formula  system  method  ε_HOMO(R = 0.15 Å) [eV]  ε_HOMO(R = 0.2 Å) [eV]  ε_HOMO(R = 0.25 Å) [eV]  ε_HOMO(R = 0.3 Å) [eV]  ε_HOMO(R = 0.35 Å) [eV]  ε_HOMO(R = 0.4 Å) [eV]
an isolated pair of neutral Na and Fe atoms  lowest electronic state found  scalar-relativistic r²SCAN  -6.93  -6.85  -7.00  -6.35  -5.03  -5.41